| formula | case | method | remark | transition level (0/2−) below Ec [eV] | acceptor level (0/1−) below Ec [eV] | double acceptor level (1−/2−) below Ec [eV] |
|---|---|---|---|---|---|---|
| O2 interstitial in amorphous InGaZnO4 with a low mass density of 4.75 g cm⁻³ | next to a void, where at charge 0 it settles as molecular O2 in the triplet state, one O lacking metal bonds and the other forming a 2.45 Å bond to Zn | DD-PBE0 | a learned potential made the glass; not checked against measurements, and a related check on crystals missed; one site in one model; includes a lasting rearrangement of the glass | 0.88 | 1.22 | 0.55 |